Simulation summary

[r2SCAN] 4H-carborundum, fluorine-phosphorus pair (F_C–P_Si), 4H polytype, charge 0, C1 symmetry, local vibrational mode: the only one, mostly of atoms other than the defect's F and P, in a phonon gap: fraction of the mode's kinetic energy on a C atom 1.89 Å from the defect's P atom = 0.66, KE(defect P)/KE(mode) = 0.06
[r2SCAN] elemental silicon, nitrogen-nitrogen pair (N_i–N_i), charge 0, C2h symmetry, local vibrational mode: the 2nd highest of 8, shared by the defect's N and N: modal KE fraction on the other defect N = 0.41, proportion of the vibrational mode's kinetic energy carried by one atom of the defect's nitrogen pair = 0.41, maximum kinetic energy distribution (KED) fraction among the 4 silicon atoms 1.73 Å from the defect's nitrogen = 0.05, squared amplitude of the normalized mass-weighted eigenvector on a Si atom 1.73 Å from the defect N, 2nd largest of 4 such values = 0.05, squared amplitude of the normalised mass-weighted eigenvector on a Si atom 1.73 Å from the defect N, 3rd largest of 4 such values = 0.04, fraction of the mode's kinetic energy on a Si atom 1.73 Å from the defect's N atom (4th largest fraction among 4 such atoms) = 0.04
[r2SCAN] α-quartz SiO2 in P3221, C on Si's site next to interstitial H, charge +1, C1 symmetry, local vibrational mode: the 5th highest of 6, a bend or wag of H across its bond to O, in a phonon gap: KE(defect H)/KE(mode) = 0.80, fraction of the mode's kinetic energy on a nearby Si atom = 0.07, fraction of the mode's kinetic energy on one O atom 0.97 Å from the defect H atom = 0.05, polar angle θ of the displacement relative to c (defect H) = 71 degrees
[r2SCAN] beta-Si3N4 in P63/m, Hf on Si's site next to Mg on Si's site, charge 0, C1 symmetry, local vibrational mode: the highest of 4, mostly of atoms other than the defect's Mg: fraction of the mode's kinetic energy on one N atom 1.90 Å from the defect Mg atom = 0.69, mode kinetic energy fraction on the larger contributor of 2 nearby Si atoms = 0.09, mode kinetic energy fraction on the smaller contributor of 2 nearby Si atoms = 0.07, fraction of the mode's kinetic energy on one N atom 1.92 Å from the defect Mg atom = 0.03
[r2SCAN] alpha-aluminum(III) oxide in R-3c, hafnium-hydrogen pair (Hf_Al–H_i), charge -1, C1 but nearly C3 symmetry, local vibrational mode: the highest of 3, mainly a stretch of Hf-H: KE(defect H)/KE(mode) = 0.99, polar angle θ of the displacement relative to c (defect H) = 2 degrees